Computed values

[r²SCAN] amorphous In-Ga-Zn oxide (In:Ga:Zn = 1:4:1), In atom (bonded to 6 O; to 5 O without the defect; 2.82 Å from the defect) at interstitial H (charge -1; as a hydroxyl; nearest metals Ga at 2.4 Å, Zn at 2.4 Å, Ga at 2.5 Å, Ga at 2.5 Å and In at 2.8 Å) (remark: not checked against measurements; a learned potential made the glass; metals trap two of the electrons, and in HSE06 such forms are almost never as stable as charge +1; without the cell's charged background, about 0.2 eV higher per unit of positive charge; with the core hole its sign may differ): In 1s BE shift (initial state only) vs. mean In BE of the defect-free film = -0.59 eV, ΔEB(In 1s, initial state) with respect to the same site in the defect-free cell = -0.15 eV
[r²SCAN] amorphous In-Zn oxide (In:Zn = 5:1), In atom (bonded to 4 O; 3.16 Å from the defect) at two interstitial H from a split H2 (charge 0; as one H on metal and a hydroxyl; the metals nearest to either H are In at 1.8 Å, Zn at 2.3 Å, Zn at 2.4 Å, In at 2.8 Å and In at 2.8 Å) (remark: not checked against measurements; a learned potential made the glass; with the core hole its sign may differ): In 1s BE shift (initial state only) vs. mean In BE of the defect-free film = 0.09 eV, ΔEB(In 1s, initial state) with respect to the same site in the defect-free cell = -0.07 eV
[r²SCAN] non-crystalline In-Ga oxide of metal composition In:Ga = 2:1, In atom (with a share of the trapped electrons; neighbours O at 2.15, 2.21, 2.34 and 2.45 Å; nearest metal Ga at 3.07 Å; 3.48 Å from the defect) at an O vacancy holding one H (charge -1; as H on metal; the missing O was bonded to 2 In and 1 Ga; nearest metals Ga at 1.8 Å, In at 2.0 Å, In at 2.4 Å, In at 3.4 Å and In at 3.5 Å) (remark: not checked against measurements; a learned potential made the glass; it may ionize in a larger cell; metals trap two of the electrons, and in HSE06 such forms are almost never as stable as charge +1; includes a lasting rearrangement of the glass; without the cell's charged background, about 0.2 eV higher per unit of positive charge; with the core hole its sign may differ): In 1s BE shift (initial state only) vs. mean In BE of the defect-free film = 0.19 eV, ΔEB(In 1s, initial state) with respect to the same site in the defect-free cell = 0.18 eV
[r²SCAN] non-crystalline In-Zn oxide of metal composition In:Zn = 2:1, In atom (bonded to 5 O; 3.42 Å from the defect) at interstitial H (charge -1; as a hydroxyl; nearest metals Zn at 2.5 Å, Zn at 2.6 Å, Zn at 2.6 Å, In at 2.7 Å and In at 2.8 Å) (remark: not checked against measurements; a learned potential made the glass; it may ionize in a larger cell; metals trap two of the electrons, and in HSE06 such forms are almost never as stable as charge +1; without the cell's charged background, about 0.2 eV higher per unit of positive charge; with the core hole its sign may differ): In 1s BE shift (initial state only) vs. mean In BE of the defect-free film = 0.26 eV, ΔEB(In 1s, initial state) with respect to the same site in the defect-free cell = -0.11 eV